| Crystal | Space group | Case | Functional | Result |
|---|---|---|---|---|
| wurtzite AlN | P63mc | Zn on Al's site next to a vacancy of Al, charge -1, spin 3/2, about Cs symmetry, nucleus: N with 3 Al at 1.84 Å, 3.24 Å from the atom with the most spin | HSE06 | a_iso(¹⁴N) 9.17 MHz; axial part b of the ¹⁴N hyperfine interaction (A∥ = a_iso + 2b) 5.24 MHz; e²Qq/h (¹⁴N) 1.92 MHz; EFG asymmetry parameter η 0.01; site spin magnetisation (Voronoi-cell integration) 0.333 electrons; s-orbital spin population in the atom's PAW sphere 0.014 electrons |
| c-BN | - | vanadium substitutional on B, charge -1, spin 3/2, about C3v symmetry, nucleus: N with 4 B at 1.53 to 1.57 Å, 4.03 Å from the atom with the most spin, mean of 3 alike | HSE06 | a_iso(¹⁴N) 4.18 MHz; axial part b of the ¹⁴N hyperfine interaction (A∥ = a_iso + 2b) 0.17 MHz; e²Qq/h (¹⁴N) -0.53 MHz; EFG asymmetry parameter η 0.04; site spin magnetisation (Voronoi-cell integration) 0.009 electrons; s-orbital spin population in the atom's PAW sphere 0.004 electrons |
| GaN | - | P–As defect pair (P_N–As_N), charge +1, spin 1/2, about C1 symmetry, nucleus: N with 4 Ga at 1.92 to 1.97 Å, 3.32 Å from the atom with the most spin | DD-PBE0 on HSE06 geometries | a_iso(¹⁴N) 10.2 MHz; axial part b of the ¹⁴N hyperfine interaction (A∥ = a_iso + 2b) 3.30 MHz; e²Qq/h (¹⁴N) 0.31 MHz; site spin magnetisation (Voronoi-cell integration) 0.065 electrons |